First-principles data

According to HSE06 on r2SCAN geometries, a single interstitial Cu atom in a-HfO2 (cell average, taking the minimum-energy configuration from each cell) (remark: not checked against measurements; a learned potential made the glass; charge or spin leaves the guest in some cells) has a (+/−) level relative to the valence band maximum of 4.27 eV.
At the r2SCAN with HSE06 band edges level, a Pd dopant on an Y site (PdY) in cubic Y2O3 (8a site, CN = 6 (O), d_avg = 2.28 Å) (remark: less sure for a partly filled d or f shell; a charge may not be stable; the host's gap may be too narrow) shows a (−/2−) level relative to the valence band maximum of 3.98 eV, a (−/2−) level's depth below the conduction band minimum of 1.67 eV, a (2−/3−) level relative to the valence band maximum of 4.08 eV and a (2−/3−) level's depth below the conduction band minimum of 1.57 eV.
At the HSE06 hybrid DFT level, an As dopant on a S site (AsS) in cubic CdS (F-43m) (remark: not checked against measurements) shows a (3+/+) level relative to the valence band maximum of 0.42 eV, a (3+/+) level's depth below the conduction band minimum of 1.69 eV, a (+/0) level relative to the valence band maximum of 0.59 eV, a (+/0) level's depth below the conduction band minimum of 1.52 eV, a (0/−) level relative to the valence band maximum of 1.01 eV and a (0/−) level's depth below the conduction band minimum of 1.10 eV. Experiment gives CdS (P63mc) a defect level above the valence band of 750 meV (for As, acceptor).
At the r2SCAN+rVV10 level, bromine adatom on free-standing monolayer hexagonal BN (remark: such values missed their lab check) shows a (+/0) level relative to the valence band maximum of -0.93 eV, a vacuum-referenced (+1/0) charge transition level of -6.97 eV, a (0/−) level relative to the valence band maximum of 2.05 eV and a vacuum-referenced (0/-1) charge transition level of -3.99 eV.
According to r2SCAN with HSE06 band edges, the Ti interstitial (Ti_i) in hexagonal La2O3 (remark: a lower state may be missing; less sure for a partly filled d or f shell; r2SCAN misplaces the host's 4f levels; an unsure finite-size correction; the host's gap may be too narrow) has a (4+/2+) level relative to the valence band maximum of 3.05 eV and a (4+/2+) level's depth below the conduction band minimum of 2.23 eV.
At the HSE06 hybrid DFT level, a Ge dopant on a C site (GeC) in 4H-SiC (Wyckoff 2b site, 4-fold coordinated by Si, mean neighbour distance 1.88 Å) (remark: the host's gap may be too narrow) shows a (+/0) level relative to the valence band maximum of 0.40 eV and a (+/0) level's depth below the conduction band minimum of 2.74 eV.
According to G0W0@r2SCAN + r2SCAN+rVV10 relaxation energies, interstitial Ti in In4AsP3 (P-43m) (an ordered alloy) (remark: a lower state may be missing; less sure for a partly filled d or f shell; a charge may not be stable; an unsure finite-size correction; not converged with the cell's size; not checked against measurements) has a (4+/3+) level relative to the valence band maximum of 0.34 eV.
According to dielectric-dependent range-separated hybrid r2SCAN, Se_i (within the layer) in free-standing monolayer WSSe (Janus 2H) (remark: the same atoms are lower as another defect; such values missed their lab check) has a (0/−) level relative to the valence band maximum of 2.58 eV, a (0/−) level's depth below the conduction band minimum of 0.18 eV, a vacuum-referenced (0/-1) charge transition level of -3.53 eV, a (−/2−) level relative to the valence band maximum of 2.84 eV, a (−/2−) level's depth below the conduction band minimum of -0.07 eV and a vacuum-referenced (-1/-2) charge transition level of -3.28 eV.
According to dielectric-dependent range-separated hybrid r2SCAN, an adjacent V_Mo–H_ad pair in a free-standing 2H-MoTe2 monolayer (remark: the same atoms are lower as another defect; such values missed their lab check) has a (+/0) level relative to the valence band maximum of 0.43 eV, a (+/0) level's depth below the conduction band minimum of 1.48 eV, a vacuum-referenced (+1/0) charge transition level of -4.97 eV, a (0/−) level relative to the valence band maximum of 1.10 eV, a (0/−) level's depth below the conduction band minimum of 0.81 eV and a vacuum-referenced (0/-1) charge transition level of -4.30 eV.
At the r2SCAN meta-GGA level, a Si interstitial (Si_i) in beta-Si3N4 (P63/m) (spin-polarized, total moment 1 μB at charge state +1 and 0 μB at charge state 0) (remark: the spin is unsure; this method missed its lab check) shows a (+/0) level relative to the valence band maximum of 2.97 eV and a (+/0) level's depth below the conduction band minimum of 2.02 eV.
At the dielectric-dependent range-separated hybrid r2SCAN level, Sn_O defect in a free-standing SnO monolayer (remark: the same atoms are lower as another defect; such values missed their lab check) shows a (+/0) level relative to the valence band maximum of 2.15 eV, a (+/0) level's depth below the conduction band minimum of 3.47 eV, a vacuum-referenced (+1/0) charge transition level of -4.90 eV, a (0/−) level relative to the valence band maximum of 3.08 eV, a (0/−) level's depth below the conduction band minimum of 2.54 eV and a vacuum-referenced (0/-1) charge transition level of -3.97 eV.
At the DD-PBE0 on r2SCAN geometries level, a single interstitial Ni atom in a-Al2O3 (cell average, taking the minimum-energy configuration from each cell) (remark: not checked against measurements; a learned potential made the glass; this method may prefer other sites) shows a (2+/+) level relative to the valence band maximum of 4.19 eV.
At the DD-r2SCAN level, a Si dopant on a Hf site adjacent to a F dopant on an O site (SiHf–FO) in monoclinic HfO2 (lowest-energy structure taken separately for each charge) (remark: not checked against measurements) shows a (+/0) level relative to the valence band maximum of 5.19 eV, a linear pressure coefficient of ε(+1/0) − E_VBM of 33 meV/GPa and a d(EC − ET)/dp, +1/0 level of -25 meV/GPa.
At the HSE06 hybrid DFT level, a Se dopant on an O site (SeO) in ZnGaInO4 (P2/m) (with an ordered cation distribution, O site with local environment 2 Ga + 2 Zn, mean neighbour distance 2.03 Å, net spin moment 1 μB when the charge is +3 and 0 μB when it is +2, in a metastable geometry when it is +3) (remark: one charge is never the lowest (negative U); one charge would lose its carrier to a band) shows a (3+/2+) level relative to the valence band maximum of -0.07 eV and a (3+/2+) level's depth below the conduction band minimum of 3.09 eV.
At the rev-vdW-DF2 level, an adatom of Cl on free-standing monolayer GeS (puckered) (remark: its spin or shape changed in this method; such values missed their lab check) shows a (+/−) level relative to the valence band maximum of 0.52 eV, a (+/−) level's depth below the conduction band minimum of 1.13 eV and a vacuum-referenced (+1/-1) charge transition level of -4.63 eV.
At the r2SCAN with HSE06 band edges level, a Zr dopant on a Ta site (ZrTa) in Ta3N5 (Cmcm) (Wyckoff 4c, CN = 6 (N), d_avg = 2.08 Å) (remark: less sure for a partly filled d or f shell; this method missed its lab check) shows a (3+/−) level relative to the valence band maximum of 0.66 eV and a (3+/−) level's depth below the conduction band minimum of 1.61 eV.
According to DD-r2SCAN, a Ni dopant on a Ti site (NiTi) in anatase TiO2 (I41/amd) (lowest-energy structure taken separately for each charge) (remark: not checked against measurements) has a (−/2−) level relative to the valence band maximum of 1.70 eV, a linear pressure coefficient of ε(-1/-2) − E_VBM of 28 meV/GPa and a d(EC − ET)/dp, -1/-2 level of -30 meV/GPa.
According to HSE06 hybrid DFT, a single N-for-O substitution in an amorphous oxide with cation composition In:Ga:Zn = 4:2:3 (threefold O site in the pristine host, with Ga at 1.85 Å and In at 2.09 and 2.14 Å) (remark: a learned potential made the glass; not checked against measurements, and a related check on crystals missed; one site in one model; includes a lasting rearrangement of the glass) has a (+/−) level relative to the valence band maximum of 1.44 eV.
According to r2SCAN+rVV10 + SOC, Os_Mo point defect in suspended monolayer 2H-MoS2 (remark: such values missed their lab check) has a (2+/+) level relative to the valence band maximum of -0.07 eV, a (2+/+) level's depth below the conduction band minimum of 1.80 eV, a vacuum-referenced (+2/+1) charge transition level of -6.19 eV, a (+/0) level relative to the valence band maximum of 0.78 eV, a (+/0) level's depth below the conduction band minimum of 0.95 eV and a vacuum-referenced (+1/0) charge transition level of -5.34 eV.
According to HSE06 + a hydrogenic model with r2SCAN's band mass, a La dopant on a Zn site (LaZn) in zinc-blende ZnSe (F-43m) (remark: less sure for a partly filled d or f shell; the host's gap may be too narrow; this method missed its lab check) has a (+/0) level relative to the valence band maximum of 2.40 eV and a (+/0) level's depth below the conduction band minimum of 0.02 eV.
At the HSE06 hybrid DFT level, a F dopant on an O site (FO) in ordered Hf0.5Zr0.5O2 (Cmmm) (4g site, 1 × Hf + 2 × Zr at avg. 2.10 Å) (remark: a lower state may be missing; a charge may not be stable; the host's gap may be too narrow; this method missed its lab check) shows a (+/0) level relative to the valence band maximum of 5.11 eV and a (+/0) level's depth below the conduction band minimum of 0.21 eV.
At the DD-RSH-CAM level, a La dopant on a W site (LaW) in 2H-WS2 (remark: not converged with the cell's size; less sure for a partly filled d or f shell; a charge may not be stable; this method missed its lab check) shows a (2−/3−) level relative to the valence band maximum of 1.48 eV and a (2−/3−) level's depth below the conduction band minimum of 0.13 eV.
According to r2SCAN+rVV10, Se on In's site in free-standing monolayer InSe (remark: such values missed their lab check) has a (0/−) level relative to the valence band maximum of 0.97 eV, a (0/−) level's depth below the conduction band minimum of 1.10 eV, a vacuum-referenced (0/-1) charge transition level of -5.30 eV, a (−/2−) level relative to the valence band maximum of 2.52 eV, a (−/2−) level's depth below the conduction band minimum of -0.45 eV and a vacuum-referenced (-1/-2) charge transition level of -3.75 eV.
At the HSE06 hybrid DFT level, a C dopant on an O site (CO) in HfSiO4 (I41/amd) (remark: an unsure finite-size correction; the host's gap may be too narrow) shows a (6+/4+) level relative to the valence band maximum of 1.42 eV and a (6+/4+) level's depth below the conduction band minimum of 5.80 eV.
At the dielectric-dependent range-separated hybrid r2SCAN level, an adatom of Ti on free-standing puckered monolayer SnS (remark: the defect holds the carrier little better than the perfect sheet does; the same atoms are lower as another defect; an unsure charge correction; such values missed their lab check) shows a (−/2−) level relative to the valence band maximum of 2.83 eV, a (−/2−) level's depth below the conduction band minimum of 0.25 eV and a vacuum-referenced (-1/-2) charge transition level of -2.84 eV.
At the HSE06 hybrid DFT level, a Zr dopant on a Mo site (ZrMo) in 2H-MoSe2 (P63/mmc) (remark: less sure for a partly filled d or f shell) shows a (−/2−) level relative to the valence band maximum of 0.71 eV and a (−/2−) level's depth below the conduction band minimum of 0.70 eV.
At the HSE06 hybrid DFT level, Na on C's site in C (Fd-3m) (in its lowest form at each charge) (remark: the spin is unsure) shows a (+/0) level relative to the valence band maximum of 1.49 eV, a linear pressure coefficient of ε(+1/0) − E_VBM of -1 meV/GPa and a d(EC − ET)/dp, +1/0 level of 6 meV/GPa.
At the r2SCAN with HSE06 band edges + a polaron self-interaction correction level, a Hf dopant on a Ge site (HfGe) in alpha-quartz GeO2 (P3121) (remark: spin-orbit coupling matters here, and is left out; less sure for a partly filled d or f shell; the host's gap may be too narrow) shows a (+/0) level relative to the valence band maximum of 1.01 eV and a (+/0) level's depth below the conduction band minimum of 4.47 eV.
At the HSE06 hybrid DFT level, the Ru interstitial (Ru_i) in monoclinic ZrO2 (remark: a lower state may be missing; less sure for a partly filled d or f shell; the host's gap may be too narrow; this method missed its lab check) shows a (4+/3+) level relative to the valence band maximum of 1.19 eV, a (4+/3+) level's depth below the conduction band minimum of 4.08 eV, a (3+/2+) level relative to the valence band maximum of 1.81 eV, a (3+/2+) level's depth below the conduction band minimum of 3.45 eV, a (2+/+) level relative to the valence band maximum of 2.93 eV and a (2+/+) level's depth below the conduction band minimum of 2.34 eV.
According to HSE06 on r2SCAN geometries, an extra In atom in OSG (SiCOH) with a methyl group on every Si (cell average, taking the minimum-energy configuration from each cell) (remark: not checked against measurements; the glass is a bond-switching model; inside a band) has a (2+/+) level relative to the valence band maximum of -0.15 eV.
At the DD-r2SCAN level, a Be substitutional (BeSi) in Si-I (spin-polarized, total moment 1 μB at charge state -1 and 0 μB at charge state -2) shows a (−/2−) level relative to the valence band maximum of 0.43 eV and a (−/2−) level's depth below the conduction band minimum of 0.72 eV.
According to dielectric-dependent range-separated hybrid r2SCAN, Ru on Pt's site in free-standing monolayer 1T-PtS2 (remark: the defect holds the carrier little better than the perfect sheet does; such values missed their lab check) has a (−/2−) level relative to the valence band maximum of 3.28 eV, a (−/2−) level's depth below the conduction band minimum of -0.12 eV and a vacuum-referenced (-1/-2) charge transition level of -3.98 eV.